{"compound": "ZrTa3AlC5", "space_group": "R3m", "system": "-1.5% [0001] uniaxial strain", "method": "LDA", "N(E) within ~0.2 eV of E_F [states/eV per atom]": 0.227, "energy relative to the unstrained structure [meV per atom]": 3.599, "uniaxial stress (tension positive) [GPa]": -7.016}
{"compound": "Ba2TiVS6", "space_group": "P-3m1", "system": "+2.25% biaxial strain in the (0001) plane, other dimensions held", "method": "GGA-PBE", "remark": "doubtful", "N(E) within ~0.2 eV of E_F [states/eV per atom]": 0.342}